crystal; symmetry; system; functional; remark; magnetic moment [μB per atom]; experimental value
MnPbTeO6; P312; -; HISS; not the ground state; 0.3; -
SrVO₃; P2₁/m, monoclinic; (010) face, 5.9 Å film; HLE17; -; 0.2; -
IrIn₂O₆; P4₂/mnm, tetragonal; (001) face, 19.7 Å film; r²SCAN+D3(BJ); -; 0.2; -
FeCoNi3Pt3; C2/m; -; PBEsol+SOC; -; 1.0; -
CoRu₂PtNi₃; Imm2, orthorhombic; -; HISS; -; 1.3; -
TiFe₂Ga; Fm3̄m, cubic; (110) face, 8.1 Å film; DFT-r2SCAN; -; 0.8; -
Fe3Pt4Ni2; C2/m; -; r²SCAN+rVV10; -; 1.4; -
Li₂NiO₃; C2/m, monoclinic; (010) face, 4.2 Å film; EV93; -; 0.4; -
Cs2CrF6; Fm-3m; (110) surface, 9.4 Å film; r²SCAN+rVV10; -; 0.2; -
Fe3Ge; Pm-3m; -; DFT-r2SCAN; -; 1.9; saturation moment per atom 1.65 μB (cubic)
U₂SbN₂; I4/mmm, tetragonal; -; rVV10; -; 0.6; -
HfTa2Mn3; P4/mmm; (110) surface, 4.3 Å film; DFT-HSE06; -; 1.1; -